First-principles data

TaN(001)/m-HfO₂(001)/TaN(001) stack, Ta atom (bonded to 4 N at 2.12 to 2.25 Å and 1 O at 2.28 Å; in the electrode's outer plane) in a stack; r2SCAN ΔSCF (remark: atoms' shifts narrowly missed their lab check; one small model of the interface; the stack has a lower, rebuilt form); Ta 4f core-level shift relative to the free TaF₅ molecule (solid BE from E_F, molecular BE from E_vac) -12.12 eV; Ta 4f core-level shift (CLS) with respect to the mean line inside the electrode -0.17 eV